Calculated properties

Crystal; Symmetry; System; Method; Result
monoclinic Sc₂In₄Te₃S₅; No. 6; +1.5% shear strain between [100] and [010]; r2SCAN+D3(BJ); "electronic density of states near the Fermi level (within about 0.4 eV) 0.309 states/eV per atom; ΔE vs. the undeformed cell 0.396 meV per atom; τ_shear 0.306 GPa"
Fe8Pt6CoPd; P-1; at 20 GPa; HSE06; "electronic density of states near the Fermi level (within about 0.4 eV) 0.217 states/eV per atom; degree of spin polarisation around EF -26.17 %; maximum site-projected spin moment 3.509 μ_B"
trigonal FeMnCo₂Ni₈ intermetallic; No. 162; -; HSE06; "electronic density of states near the Fermi level (within about 0.4 eV) 0.332 states/eV per atom; degree of spin polarisation around EF -36.94 %; maximum site-projected spin moment 3.828 μ_B"
9R-BaRuO3; R-3m; +1.5% uniaxial strain along [1-100]; r2SCAN; "electronic density of states near the Fermi level (within about 0.4 eV) 0.594 states/eV per atom; ΔE vs. the undeformed cell 1.256 meV per atom; applied uniaxial stress (σ > 0 for tension) 2.117 GPa"
cubic Ag₉NTe₃; No. 221; -; BEEF-vdW; "electronic density of states near the Fermi level (within about 0.4 eV) 0.245 states/eV per atom; G_VRH 8.25 GPa; Hill-averaged Young's modulus 23.52 GPa; elastic modulus C11 58.70 GPa; elastic modulus C12 50.16 GPa; elastic modulus C44 12.79 GPa"
trigonal Ta₂W₄C₃N₃; No. 156; -; PBEsol; "electronic density of states near the Fermi level (within about 0.4 eV) 0.247 states/eV per atom; G_VRH 239.7 GPa; Hill-averaged Young's modulus 594.5 GPa; elastic modulus C11 686.0 GPa; elastic modulus C12 229.8 GPa; elastic modulus C13 188.3 GPa"
NbW3S3Se5; P3m1; at 1 GPa; GFN1-xTB (tight binding); electronic density of states near the Fermi level (within about 0.4 eV) 0.354 states/eV per atom
rhombohedral MnPd₂Al₄ intermetallic; No. 166; spins alternating (10-10) planes; PBEsol; "electronic density of states near the Fermi level (within about 0.4 eV) 0.558 states/eV per atom; maximum site-projected spin moment 2.000 μ_B; energy referenced to the solution from a ferromagnetic initial guess 37.72 meV per Mn atom"